HSE06@PBE run on AlGaIn2O6 in Cm, no. 8, -3.6% (100) biaxial strain finished: calculated direct band gap = 3.463 eV
PBEsol run on PbTiO3 in P4mm finished: lattice constant a = 3.872 Å, unit-cell edge length c = 4.176 Å, ρ = 8.037 g/cc, average distance from each atom to its closest neighbor = 1.998 Å; vs experiment: a = 3.902, c = 4.156 Å (tetragonal perovskite, single crystal, 298 K, neutron diffraction), density 7.9 g/cm³ (single crystal)
PET-OMat-S (machine-learned potential) run on InAlAsSb in Pmm2 finished: arithmetic mean of the Voigt and Reuss shear moduli = 26.21 GPa, E_VRH = 66.72 GPa, Poisson's ratio (Hill) = 0.273, Vickers hardness (empirical model) = 3.957 GPa, longitudinal wave velocity of the polycrystalline aggregate = 4.210 km/s, transverse wave speed c_T in a polycrystalline solid = 2.353 km/s
GLLB-SC run on In2O3 in P3121 finished: effective mass of electrons = 0.18 m_e; vs experiment: In2O3 (Ia-3): electron mass 0.3 m_e (density-of-states)
AM05 run on HgCd3S3Se in P3m1, on the lattice of HgZn3S3Se finished: calculated direct band gap = 0.581 eV
SevenNet-l3i5+D3(BJ) (machine-learned potential) run on Cu2GaInO4 in P-6m2, no. 187, +1.5% axial strain in the [0001] direction (remark: without LO-TO splitting) finished: highest Γ-point phonon frequency = 687 cm⁻¹
r2SCAN run on HfSb2Se2Sr in P4mm, no. 99 finished: min. optical phonon freq. at Γ (imag. as negative) = -44.02 cm⁻¹
HSEsol run on PtPdSe4 in P21/c finished: calculated bandgap energy = 0.76 eV
MACE-MPA-0 (machine-learned potential) run on Zr2MoN3 in Immm (remark: without LO-TO splitting) finished: highest Γ-point phonon frequency = 455 cm⁻¹
EAM (force field) run on hcp Fe in P63/mmc, no. 194 (remark: without LO-TO splitting) finished: highest Γ-point phonon frequency = 251 cm⁻¹
PBEsol run on PtAl4 in Ccce (remark: doubtful: the k-mesh, or the interpolation on it, may be too coarse) finished: lattice constant a = 5.452 Å, unit-cell edge length c = 5.531 Å
bond-order (force field) run on Cd6Se5Te in R3, no. 146, +2% axial strain in the [0001] direction finished: mean atomic volume = 28.7 A^3/atom
r2SCAN run on AlCNbTi in P-3m1, no. 164, +3.6% axial strain in the [0001] direction finished: electronic density of states near the Fermi level (within about 0.2 eV) = 0.285 states/eV per atom, strain-induced change in total energy = 14.56 meV/atom, σ (uniaxial, tension positive) = 9.192 GPa
PBEsol run on Hf2ZrTiO8 in Pmm2 finished: calculated direct band gap = 3.550 eV
LDA run on CrGaMn2N in P4/mmm, no. 123, -3% (001) biaxial strain finished: perpendicular strain ε_⊥ along the (001) normal = 1.618 %
r2SCAN run on Cs3F9MnZn2 in P63/mmc, no. 194 finished: maximum spin magnetic moment on a single atom = 4.630 Bohr magnetons
PBE run on BMn3 in Cmcm, no. 63, in the unit cell of Re3B finished: electronic density of states near the Fermi level (within about 0.2 eV) = 1.035 states/eV per atom, spin polarization around the Fermi energy = 3.44 %, maximum spin magnetic moment on a single atom = 2.759 Bohr magnetons
r2SCAN run on GeTeTh in I4/mmm, no. 139 finished: mean atomic volume = 27.4 A^3/atom
PET-MAD-S 1.6 (machine-learned potential) run on Cd2C in Fm-3m finished: mean atomic volume = 16.5 A^3/atom
PBE+U run on Ag3F12KMn4 in Amm2, no. 38 finished: lattice constant a = 8.376 Å, lattice constant b = 8.285 Å, unit-cell edge length c = 8.325 Å
PBE run on BiLi2NbO6 in R-3, no. 148, -1.5% axial strain in the [0001] direction finished: directionally averaged hole effective mass (harmonic mean) = 2.115 m_e
PET-MAD-S 1.6 (machine-learned potential) run on alpha-GeTe in R3m, no. 160, +1.6% biaxial (0001) strain at constant perpendicular cell length finished: min. optical phonon freq. at Γ (imag. as negative) = 103.3 cm⁻¹
SevenNet-0 (machine-learned potential) run on Na2Li2TeSe in R3m finished: B_0 = 22 GPa
HSE06 run on AsSb3 in R-3m, no. 166 finished: calculated bandgap energy = 0.00 eV